Calculated properties

tetragonal Ag2BaGeS4 [I-42m, tetragonal] (biaxial ε∥ = +3%, (001) plane) was studied in DFT (PBE), where its energy relative to the unstrained cell equals 10.19 meV/atom and its mean in-plane stress, positive in tension equals 2.209 GPa.
orthorhombic MoHfSi [Ima2, orthorhombic] was studied in LAK, where its density of states within about 0.2 eV of the Fermi level equals 0.478 states/eV per atom.
Ag2GaAlO4 [P-3m1] was studied in DFT (PBEsol), where its bulk modulus equals 161 GPa.
Within DFT (LDA), CsCl-type ruthenium monosilicide [Pm-3m, cubic] (remark: without LO-TO splitting) is found to have a highest zone-center phonon of 238 cm-1.
tetragonal BiLiSe2 [P4mm, tetragonal] was studied in DFT (r2SCAN), where its lowest optical phonon at the zone centre (negative if imaginary) equals 45.00 cm⁻¹.
tetragonal Sn6Ni2Co [I4/mmm, tetragonal] was studied in DFT (PBEsol), where its volume equals 19.5 Å³/atom.
monoclinic InGaB2N4 [Cm, monoclinic] was studied in DFT (PBEsol), where its volume equals 9.3 Å³/atom.
Within DFT (PBEsol), GaAl3O6 [R-3] (-1% biaxial strain in the (0001) plane) is found to have an energy relative to the unstrained cell of 3.273 meV/atom and a mean in-plane stress, positive in tension of -5.265 GPa.
monoclinic GaCs3P2 [C2/c, monoclinic] was studied in DFT (PBE), where its mean distance from the Cs site to its first shell of neighbours equals 3.687 Å.
Within DFT (PBEsol), hexagonal Ge3Si [P-6m2, hexagonal] (+1.5% uniaxial deformation along [0001]) is found to have an energy relative to the unstrained cell of 2.287 meV/atom and a uniaxial stress, positive in tension of 2.266 GPa.
Within DFT (PBEsol), orthorhombic Zr3HfO8 [Pmm2, orthorhombic] (biaxial ε∥ = -1%, (001) plane) is found to have a theoretical band gap of 4.15 eV.
trigonal ZnMgO2 [P3m1, trigonal] (biaxial ε∥ = +1%, (0001) plane) was studied in PBE+D3, where its volume equals 12.2 Å³/atom.
Within DFT (LDA), Pb3HfTi2O9 [Cmmm] (at 4 GPa) is found to have a longest distance from Hf to its first shell of neighbours of 2.038 Å and a change in volume of -1.982 %.
Within DFT (PBE), Ba2CeWS6 [P4/mmm] (remark: doubtful) is found to have a density of states within about 0.2 eV of the Fermi level of 0.472 states/eV per atom.
Within RPBE, orthorhombic HfTeO4 [Cmmm, orthorhombic] is found to have a hole mass (harmonic mean over directions) of 2.805 m_e.
LiBSiS4 [I-4] was studied in DFT (PBEsol), where its lowest optical phonon at the zone centre (negative if imaginary) equals 123.3 cm⁻¹.